HSE06 run on monoclinic cobalt pyrovanadate(110) (C2/m), 9.8 Å film finished: electron affinity = 4.5 eV
BLYP run on orthorhombic Ti2VSi3(010) (Amm2), 7.5 Å film finished: DOS near E_F (about ±0.2 eV) = 0.719 states/eV per atom
HSE06 run on monoclinic YAgSSe(001) (P21), 13.0 Å film finished: electron affinity = 4.1 eV
HSEsol+SOC run on monoclinic Pb2Cd2S3Te(010) (Cm), 8.2 Å film (remark: doubtful: it includes the strain energy of another functional's geometry) finished: surface formation energy = 0.3 J/m²
MS-B86bl run on hexagonal Nb4B2SnS (P-6m2) (remark: doubtful: it includes the strain energy of another functional's geometry) finished: formation energy per atom = -0.7 eV atom⁻¹
vdW-DF2 run on Sc5SbSe5, thin (100)-oriented layer, about 12 Å thick (on the ordered crystal's own axes), with Bi for the outermost Sc finished: VBM depth below vacuum = 4.3 eV
HSE06 run on BaCaZn, thin (110)-oriented layer, about 11 Å thick, with Sr for the outermost Ba finished: DOS near E_F (about ±0.2 eV) = 0.771 states/eV per atom
r²SCAN run on tetragonal Rh2Pt(101) (I4/mmm), 10.5 Å film finished: DOS near E_F (about ±0.2 eV) = 1.513 states/eV per atom
HISS run on Cd5Zn2Se7 (Cm) finished: theoretical maximum bandgap in the neighbourhood of the Fermi energy = 1.986 eV, theoretical energy gap between occupied and unoccupied states = 1.986 eV
vdW-DF-cx run on monoclinic Pd3Te4 (C2/m) finished: DOS near E_F (about ±0.4 eV) = 0.443 states/eV per atom
LDA run on tetragonal Sc5SbTe4 (I4/m), substitutional Br on the Te site, 1 in 12 finished: DOS near E_F (about ±0.4 eV) = 0.774 states/eV per atom
r²SCAN run on wulfenite (PbMoO4) (I41/a) finished: C44 = 27.57 GPa, ν (Hill average) = 0.341, longitudinal sound velocity v_l (polycrystalline) = 4.061 km s⁻¹, v_t (polycrystal) = 1.994 km s⁻¹, elastic Debye temperature θ_D = 270.5 K; vs measured: C44 = 26.4 GPa (wulfenite, single crystal, 298 K), Poisson's ratio = 0.35, longitudinal speed of sound = 3.7 km/s (scheelite type, single crystal), transverse speed of sound = 1.899 km/s (298 K, Hill average from single-crystal elastic constants, ultrasonic pulse), Debye temperature = 190 K (scheelite, from elastic constants)
MACE-MPA-0 (machine-learned potential) run on orthorhombic HfWSi (Pnma), neutral Si vacancy defect, 24-atom cell, from the pure elements finished: formation energy = 3.5 eV
optB88-vdW run on orthorhombic Ta3O7F (Cmmm), substitutional S on the O site (site 3 of 3), 14.3% S finished: theoretical maximum bandgap in the neighbourhood of the Fermi energy = 1.641 eV, theoretical energy gap between occupied and unoccupied states = 1.641 eV
MS-PBEl run on IrCuB (Fdd2), (010) surface, 9.9 Å film finished: theoretical band gap E_g = 0.0 eV
LDA run on ScTiIr (P-62m) (remark: doubtful: it includes the strain energy of another functional's geometry) finished: formation energy per atom = -0.7 eV atom⁻¹
PBEsol run on hexagonal Zr5FeSb3 (P63/mcm), substitutional Pb on the Sb site, 1 in 12 (remark: doubtful: the cell may not be fully relaxed) finished: net spin magnetic moment per cell = 3.258 μB, highest spin moment of any atom = 1.154 μB
r²SCAN+SOC run on trigonal NbWIrO9 (P3) finished: DOS near E_F (about ±0.4 eV) = 0.321 states/eV per atom
r²SCAN+rVV10 run on tetragonal LaNi4Si2(101) (I4/mcm), 7.7 Å film finished: DOS near E_F (about ±0.2 eV) = 0.690 states/eV per atom
LDA run on Sc6Ru5Fe (Immm), neutral Fe-on-Ru antisite (site 3 of 3), 24-atom cell finished: DOS near E_F (about ±0.4 eV) = 1.029 states/eV per atom, spin polarization P close to the Fermi level = -41.68 %, net spin magnetic moment per cell = 5.077 μB, highest spin moment of any atom = 1.621 μB
r²SCAN-L run on Zn2SiO4-V (Imma), Mn substituting for Si, 1 in 4 finished: theoretical energy gap between occupied and unoccupied states = 0.600 eV
HSE06 run on monoclinic In5N2As2Sb (Cm), neutral N vacancy defect (site 1 of 2), 30-atom cell finished: DOS near E_F (about ±0.4 eV) = 0.199 states/eV per atom
SCAN+rVV10 run on monoclinic KGeF2Cl (P21/m), neutral K self-interstitial, 40-atom cell, from the pure elements (remark: doubtful: it includes the strain energy of another functional's geometry) finished: formation energy = -0.3 eV
PBEsol run on Ti2GaC MAX phase (P63/mmc), substitutional N on the C site, 1 in 8 finished: substitutional energy = -2.3 eV